{"formula": "SSeW", "sg": "P3m1, #156", "case": "20% unlike-species pairs, P3m1 ordering", "xc": "r2SCAN+D3(BJ)", "total energy minus that of the P3m1 configuration in which 13% of pairs are unlike [meV atom⁻¹]": -1.831}